Calculated properties

According to r2SCAN, Pu2C3-type Lu2C3 (I-43d) has an enthalpy of formation of -0.37 eV/atom.

According to r2SCAN+U, magnesiochromite (MgCr2O4) has a current spin polarization along the optimal direction of 0.0 %, a maximum altermagnetic spin splitting of 0.00 eV, an average altermagnetic spin splitting of 0.000 eV and an altermagnetic (AM) stabilisation energy ΔE = min(E_non-AM) − min(EAM) of -1.7 meV per magnetic atom.

According to PBE, NaMnFeH7 (R3m) has a largest local moment of 3.40 μ_B, a saturation magnetic polarisation Js of 0.00 T and a min(E_non-FM) − EFM of -4 meV per magnetic atom.

At the HSE06+D3 level, LuTaO4 (I41/a) shows an enthalpy of formation of -3.37 eV/atom.

According to r2SCAN, Sm3MnFe2O9 (P1) has an enthalpy of formation of -2.83 eV/atom.

At the r2SCAN level, Cs2Be2O3 (P21/c) shows a calculated density of 3.83 g/cm3, an E_compound − E_competing phases of 25 meV/atom and an E_coh of 4.75 eV/atom.

According to r2SCAN, TaW (Fd-3m) has a net spin moment of 0.00 μB/atom.

At the r2SCAN level, CsCd2PBr2 (P-4m2) shows an enthalpy of formation of -1.01 eV/atom.